Simulation summary

We ran r²SCAN + spin-orbit coupling on holes in YAg3Se3 in R-3 (remark: The undoped crystal's own electrons and holes change the coefficient by 10 μV/K or more up to 10¹⁸ per cm³ at 900 K, and the second set's often at heavier doping and lower temperature too. Those values hang on the gap, and on giving electrons and holes the same relaxation time. r2SCAN usually makes a gap too narrow. HSE06 gives these bands a gap of 1.49 eV) and found that its Seebeck coefficient at 300 K (doping 1e+18 per cm³) is 499 μV/K, its Seebeck coefficient at 300 K (doping 1e+19 per cm³) is 316 μV/K, its Seebeck coefficient at 300 K (doping 1e+20 per cm³) is 178 μV/K and its Seebeck coefficient at 300 K (doping 1e+21 per cm³) is 54 μV/K.

We ran HSE06 + spin-orbit coupling on electrons as charge carriers in BiCsO2 in C2/c and found that its Seebeck coefficient at 300 K (doping 1e+18 per cm³) is -573 μV/K, its Seebeck coefficient at 300 K (doping 1e+19 per cm³) is -376 μV/K, its Seebeck coefficient at 300 K (doping 1e+20 per cm³) is -191 μV/K and its Seebeck coefficient at 300 K (doping 1e+21 per cm³) is -58 μV/K.

When positive charge carriers (holes) in SnTiZr2O8 in P2 is calculated with HSE06 + spin-orbit coupling, the Seebeck coefficient at 300 K (doping 1e+18 per cm³) is 696 μV/K, the Seebeck coefficient at 300 K (doping 1e+19 per cm³) is 498 μV/K, the Seebeck coefficient at 300 K (doping 1e+20 per cm³) is 309 μV/K and the Seebeck coefficient at 300 K (doping 1e+21 per cm³) is 149 μV/K.

When positive charge carriers (holes) in PbBrCl in Pnma is calculated with r²SCAN + spin-orbit coupling, the Seebeck coefficient at 300 K (doping 1e+18 per cm³) is 659 μV/K, the Seebeck coefficient at 300 K (doping 1e+19 per cm³) is 461 μV/K, the Seebeck coefficient at 300 K (doping 1e+20 per cm³) is 269 μV/K and the Seebeck coefficient at 300 K (doping 1e+21 per cm³) is 113 μV/K.

When electrons as charge carriers in ZnBaOS in Cmcm is calculated with r²SCAN + spin-orbit coupling, the Seebeck coefficient at 300 K (doping 1e+18 per cm³) is -408 μV/K, the Seebeck coefficient at 300 K (doping 1e+19 per cm³) is -217 μV/K and the Seebeck coefficient at 300 K (doping 1e+20 per cm³) is -72 μV/K.

When positive charge carriers (holes) in C7H7MgNO6 in C2/c is calculated with r²SCAN + spin-orbit coupling (remark: The holes are so heavy that they may hop rather than move in bands, which the calculation assumes), the Seebeck coefficient at 300 K (doping 1e+18 per cm³) is 717 μV/K, the Seebeck coefficient at 300 K (doping 1e+19 per cm³) is 518 μV/K, the Seebeck coefficient at 300 K (doping 1e+20 per cm³) is 322 μV/K and the Seebeck coefficient at 300 K (doping 1e+21 per cm³) is 136 μV/K.

We ran HSE06 + spin-orbit coupling on electrons in AgCuCdSiTe4 in I-4 and found that its Seebeck coefficient at 300 K (doping 1e+18 per cm³) is -244 μV/K, its Seebeck coefficient at 300 K (doping 1e+19 per cm³) is -130 μV/K and its Seebeck coefficient at 300 K (doping 1e+20 per cm³) is -63 μV/K.

We ran HSE06 + spin-orbit coupling on holes in LaTaON2 in Fmmm and found that its Seebeck coefficient at 300 K (doping 1e+18 per cm³) is 637 μV/K, its Seebeck coefficient at 300 K (doping 1e+19 per cm³) is 439 μV/K, its Seebeck coefficient at 300 K (doping 1e+20 per cm³) is 242 μV/K and its Seebeck coefficient at 300 K (doping 1e+21 per cm³) is 70 μV/K.